Calculated properties

Task: estimate the PBEsol result for HfO2: monoclinic HfO2 with 1 O and 1 H added, in charge state +1, structure 37b59a.
Answer: E − E_initial 0.25 eV

Q: What does GGA-PBEsol give for TlVO3 in Pbcm?
A: The enthalpy of formation is -1.9 eV/atom.

Q: What does r²SCAN give for Cs2BeTiO4 in #216?
A: The enthalpy of formation is -2.7 eV/atom.

Task: estimate the r²SCAN result for HfOs2 in P63/mmc.
Answer: total magnetic moment per atom 0.0 μB per atom

Q: What does DD-r2SCANH with spin-orbit coupling give for CdI in P-3m1?
A: The smallest vertical gap relative to the band gap Eg, both from DD-r2SCANH is 0.00 eV.

Q: What does GGA-PBEsol give for the 1:1:1 H/I/OH-terminated Si(111) surface (ε = −2%) (remark: counted from the hydrogen-terminated face)?
A: The surface stress change is 0.0115 N/m.

Q: What does RPBE give for the UCoSb2(001) surface in #129?
A: The adsorption energy of OH calculated with the RPBE functional is -1.40 eV.

Q: What does HSE give for AlVO4 (aluminium vanadate) in #148?
A: The theoretical VBM–CBM gap is 4.5 eV.

Task: estimate the RPBE adsorption energies and vibrations in a desorption rate by detailed balance result for the Pt/Rh(111) surface strained by +2% at 100 °C.
Answer: temperature for thermal desorption 284 K

Task: estimate the band alignment in G0W0 (on r2SCAN's bands) result for the GaTeI(010) surface in #58.
Answer: IP (G0W0) 7.02 eV and electron affinity χ of the lowest-energy surface from G_0W_0 4.20 eV

Q: What does r²SCAN give for Na3SbS4 in Cmc21?
A: The enthalpy of formation is -0.9 eV/atom.

Task: estimate the r2SCAN+rVV10 result for the WOSe3(021) surface in #15 (remark: may be polar).
Answer: surface energy γ 0.2 J m⁻²

Q: What does r²SCAN give for LaMgSn in #62?
A: The volume per atom is 28 Å³ per atom.

Q: What does r2SCAN+rVV10 give for the CaZnSe2(112) surface in #115 (remark: perhaps lowered by a distortion)?
A: The surface energy γ is 0.2 J m⁻².

Q: What does GGA-PBE give for the Pt3Cd(201) surface in #65?
A: The surface energy γ is 1.2 J m⁻².

Q: What does r²SCAN give for LaNi2Sn2 in P4/nmm?
A: The enthalpy of formation is -0.6 eV/atom.